Calculated properties

- the gas-phase dissociative ionization e⁻ + Mo(vtms)(CO)5 → Mo(vtms)(CO)4⁺ + CO + 2 e⁻, vtms: vinyltrimethylsilane: PBE0-D3(BJ)//ωB97X-D3(BJ) (remark: not checked against measurements; a structure keeps a stray imaginary mode) thermodynamic threshold energy at 0 K 8.70 eV
- GaN, pair made of nitrogen-site oxygen and gallium-site lithium, charge +1, spin 1, about C1 symmetry, nucleus: Ga with 4 N at 1.92 to 1.95 Å, 1.95 Å from the atom with the most spin: HSE06 hybrid DFT (remark: the isotropic part lacks core polarization) ⁶⁹Ga isotropic hyperfine coupling -52.0 MHz, ⁶⁹Ga anisotropic hyperfine parameter b (A∥ = a + 2b) 0.70 MHz
- HfSiO$_4$ [I4$_1$/amd, no. 141], pair made of the hafnium vacancy and hafnium-site titanium, ground-state structure at each charge state q: HSE06 hybrid DFT (remark: not checked against measurements) relaxation volume in charge state 0 -2.7 Å3, strain derivative of the formation energy in charge state 0 under tensile biaxial strain in the (001) plane 91 meV/%, lowest slope of formation energy vs. tensile strain among defect orientations, uniaxial stress along [100], charge 0 41 meV/%, highest slope of formation energy vs. tensile strain among defect orientations, uniaxial stress along [100], charge 0 46 meV/%
- clean anatase TiO$_2$(101) surface, ordered monolayer of the carboxylic acid C12H22O2 (R-COOH → RCOO* + H*, R = undec-10-enyl, H* on a surface anion), 5.17 molecules per square nanometre, with 2 in the computational cell: r2SCAN+rVV10 on rev-vdW-DF2 geometries (remark: not checked against measurements) per-molecule reaction energy ΔE$_r$ (from the uncoated surface and gaseous reactant, ΔE$_r$ < 0 favorable) -2.13 eV
- reaction Co(acac)2* → Co(acac)* + acac* on Co/Si-terminated CoSi(100) precovered with 14.1 Si per nm², 1.56 nm² cell, acac: acetylacetonate: harmonic transition-state theory on rev-vdW-DF2 (remark: this method missed its lab check on clean surfaces' barriers; the surface itself rearranges; an adsorbed state may be short-lived; DFT didn't follow the whole path; may be too fast, as any rise to the separated fragments isn't counted) base-10 logarithm of the forward reaction rate constant in s⁻¹ at 200 °C 4.8, base-10 logarithm of the forward reaction rate constant in s⁻¹ at 300 °C 6.3, base-10 logarithm of the forward reaction rate constant in s⁻¹ at 400 °C 7.4
- H_i near the interfaces of HfO$_2$ with a SiO$_2$ interlayer on Si(001), 2.0 Å deep in a-HfO$_2$ from interface 3, the 2nd SiO$_2$/HfO$_2$ interface, bonded to 1 O at q = +1, to 2 Hf at q = -1: HISS (remark: one site in one model; shallow levels aren't counted; its depth differs with its charge) thermodynamically stable charge state with the Fermi level at the Si valence band maximum 1 e, q at E$_F$ = E$_{CBM}$ of Si -1 e
- Ga-Zn-O in the amorphous phase (Ga:Zn at. ratio 2:1), Zn atom (bonded to 4 O; 2.28 Å from the defect) at interstitial H (charge +1; as a hydroxyl; nearest metals Zn at 2.3 Å, Ga at 2.4 Å, Zn at 2.8 Å, Ga at 3.0 Å and Ga at 3.1 Å): HSE06 on r2SCAN geometries (remark: such values missed their lab check; a learned potential made the glass; the sign means little, as η is near 1) ⁶⁷Zn quadrupolar coupling constant C_Q -29.2 MHz
- 4H-SiC [P6$_3$mc, no. 186], tantalum in an interstitial position, 4H polytype, charge +2, spin 1/2, about Cs symmetry, nucleus: C with 4 Si at 1.84 to 1.89 Å, 3.96 Å from the atom with the most spin, mean of 2 alike: HSE06 hybrid DFT principal ¹³C hyperfine coupling constant of smallest magnitude 16.1 MHz, ¹³C hyperfine principal value A$_2$ (intermediate in magnitude) 16.2 MHz, ¹³C hyperfine tensor eigenvalue with the largest absolute value 20.3 MHz, core spin-polarisation contribution to the ¹³C Fermi contact term -0.97 MHz
- t-Hf$_{0.5}$Zr$_{0.5}$O$_2$ (001) slab in vacuum (P42/nmc, 6 cation layers), indexed with a = 3.6 Å, b = 3.6 Å, c = 5.2 Å, alternating Hf/Zr layers, coverage of 1 HF per 26 Å² surface cell on each side: r2SCAN+rVV10 (remark: not checked against measurements; the film left that phase as it relaxed, and what it became depends on the search; sensitive to the arrangement of H) average bond length of 2-fold cation-coordinated OH at the termination with the lower vacuum level 2.15 Å, avg. Bader charge of 2-fold cation-coordinated OH on the slab face with lower E$_{vac}$ -0.66 e
- hydroxylated In$_2$O$_3$ (bixbyite) (111), 3.4 bridging OH/nm^2, reaction O-H* + Ti(NMe2)4 → O-Ti(NMe2)3* + HNMe2 (first ligand exchange), 1.78 nm² simulation cell: HSE06-D3(BJ)//r2SCAN+rVV10 (remark: not checked against measurements; other bonds change too) overall reaction energy, from separated reactants to separated products -2.06 eV, ΔE$_{rxn}$ from the separated reactants to the adsorbed products, prior to desorption -2.61 eV, E$_{des}$ of the gaseous product 0.55 eV
- Zn$_{0.67}$Mg$_{0.33}$O constrained to the flat-layered hexagonal structure and containing 8.33% Na on a cation basis plus compensating V_O on 4.17% of the O sublattice, fully relaxed Zn$_{28}$Mg$_{16}$Na$_4$O$_{46}$ supercell, one special quasi-random structure: r2SCAN+rVV10 average effective coordination number of O 4.6, average length of bonds to O 2.035 Å
- Si$_2$CN$_4$ [Aea2, no. 41], silicon-site bismuth: DD-RSH-CAM d$_{min}$(Bi–N), q = -2 2.23 Å, off-center displacement of Bi (charge state -2) 1.04 Å, d$_{min}$(Bi–N), q = -3 2.24 Å, off-center displacement of Bi (charge state -3) 1.21 Å
- a 6-layer stack of WSe2 in AbA BcB AbA CaC AbA BcB stacking, sites lettered from the bottom, anions in capitals: rev-vdW-DF2 with spin-orbit coupling (remark: not checked against measurements) proportion of the valence-band-edge state localised in layer 6 from the bottom 2 %, conduction band minimum at 0.56 of the way along Γ–K relative to the top vacuum level -4.198 eV, layer 1 contribution to the CBM (layers counted from the bottom) 3 %, layer 2 contribution to the CBM (layers counted from the bottom) 8 %, layer 3 contribution to the CBM (layers counted from the bottom) 24 %, layer 4 contribution to the CBM (layers counted from the bottom) 39 %
- reaction Ti(CH3)2Cp2* → Ti(CH3)Cp2* + CH3* on Si/Ti-terminated Ti5Si3(0001): harmonic transition-state theory on r2SCAN+rVV10//rev-vdW-DF2 (remark: the same calculation in rev-vdW-DF2 missed its lab check on barriers; run without spin, with rev-vdW-DF2's change with spin added; the program warned about an electronic state) base-10 logarithm of the forward reaction rate constant in s⁻¹ at 200 °C 3.0, base-10 logarithm of the forward reaction rate constant in s⁻¹ at 300 °C 4.6, base-10 logarithm of the forward reaction rate constant in s⁻¹ at 400 °C 5.7, base-10 logarithm of the reactive sticking coefficient at 300 °C 0.0
- antipolar Pbca-HfO$_2$ with 6.25% of the host cations replaced by lanthanum and 1.56% of the oxygen sites left vacant to compensate, coherent with the (111) plane of the polar phase at -2% biaxial strain, in its own most stable orientation, one SQS supercell (Hf$_{30}$La$_2$O$_{63}$): r2SCAN+rVV10 (remark: not checked against measurements) total energy difference with respect to the Pca2_1 ferroelectric film -8.8 meV per formula unit
- bilayer of GaSe-type Ga2SSe (Se-Ga-Ga-S from the bottom) on GaSe sliding from AbbA BaaB to AbbA CbbC stacking, stacking written from the bottom layer up, anion sites capitalized, lattice mismatch fully accommodated by strain: HSE06-D3(BJ) on r2SCAN+rVV10 geometries (remark: not checked against measurements) electrostatic potential step change (top − bottom, in vacuum) 0.3 mV, switchable 2D polarization (half the absolute change in out-of-plane dipole moment per unit area) 0.001 pC/m